Calculated properties

Co3BeSi2 (Cmmm, no. 65), (111)-oriented surface by r2SCAN meta-GGA → work function Φ 4.71 eV
Zn2Fe7O12 (I4_1/amd, no. 141) by r2SCAN+U → volume 10.8 Å^3/atom
RbAl6Si2F27 (C2, no. 5) by r2SCAN meta-GGA → calculated E_gap 8.00 eV
chalcopyrite InGaSb2 by r2SCAN meta-GGA → net spin moment 0.00 Bohr magnetons per atom
Ti4Fe3Co (R-3m, no. 166) by r2SCAN meta-GGA → heat of formation -0.27 eV atom⁻¹
Cd14SnSe16 (Pma2, no. 28) by r2SCAN+rVV10 → heat of formation -0.69 eV atom⁻¹
W18O53(O2) (P-1, no. 2) by r2SCAN meta-GGA → ρ_calc 6.89 g/cm³, E_compound − E_competing phases 31 meV/atom, atomisation energy per atom 6.36 eV atom⁻¹
RbCdSF (P6_3mc, no. 186) by r2SCAN+rVV10 → net spin moment 0.00 Bohr magnetons per atom
Mn2Ru3Si (Immm) by r2SCAN meta-GGA → site magnetic moment (max.) 3.52 μ_B, magnetisation μ0M 0.00 T, abs(P(EF)) 0.00 %, energy change from FM to the most stable non-FM ordering -24 meV per magnetic atom
Mg8Hg4Ti8O11 (R-3m, no. 166) by r2SCAN meta-GGA → volume 12.6 Å^3/atom
Co9ZnGe2 (P6_3/mmc, no. 194) by r2SCAN meta-GGA → ρ_calc 8.99 g/cm³, E_compound − E_competing phases 89 meV/atom, atomisation energy per atom 4.27 eV atom⁻¹, DOS(EF) 0.48 per eV per atom
FeCo2Ni2Zn (P4/mmm, no. 123) by r2SCAN meta-GGA → calculated E_gap 0.00 eV